Compound; Symmetry; System; Theory; Surface energy [J/m²]
Cr2Rh3 (001); I4/mmm; film 9.1 angstroms in thickness; PET-OMat-S (machine-learned potential); 2.10